At the r²SCAN level, Al$_2$O$_3$-Ta$_2$O$_5$ glass (molar ratio 73:27) (remark: a learned potential made the glass) shows a static k value of 11.0.

According to r²SCAN with HSE06's shift, amorphous In80Si20 oxide (remark: a learned potential made the glass) has a computed Tauc optical gap of 2.49 eV and an optical constant n at 633 nm of 1.990.

According to r²SCAN+rVV10, HfO$_2$-ZrO$_2$-Y$_2$O$_3$-SiO$_2$ glass (molar ratio 56.8:28.4:5.3:9.5) (remark: a learned potential made the glass) has a mass density ρ$_m$ of 7.354 g/cc, a Young's modulus of 135 GPa, a mean cation coordination number of 6.23, an average nearest-neighbor bond length of 2.107 Å and an energy of formation of -3.66 eV per atom.

According to HSE06, amorphous As50.5Se49.5 (remark: a learned potential made the glass) has a computed bandgap without tail states of 2.11 eV.

According to r²SCAN with HSE06's shift, In$_2$O$_3$-ZnO-WO$_3$ glass (molar ratio 43.9:34.5:21.6) (remark: a learned potential made the glass) has a computed Tauc optical gap of 2.96 eV and an optical constant n at 633 nm of 2.122.

At the r²SCAN with HSE06's shift level, Al$_2$O$_3$-SiO$_2$ glass (molar ratio 86.9:13.1) (remark: a learned potential made the glass) shows a computed Tauc optical gap of 5.68 eV and an optical constant n at 633 nm of 1.682.

At the r²SCAN level, SiO$_2$-Al$_2$O$_3$-B$_2$O$_3$ glass (molar ratio 88.3:6.1:5.6) (remark: a learned potential made the glass) shows a static k value of 4.04.

According to r²SCAN+rVV10, Te$_{65}$S$_{30}$Sb$_5$ glass (remark: a learned potential made the glass) has a mass density ρ$_m$ of 5.032 g/cc, a Young's modulus of 17.9 GPa, an average CN of 2.29, an average nearest-neighbor bond length of 2.665 Å and an energy of formation of 0.0974 eV per atom.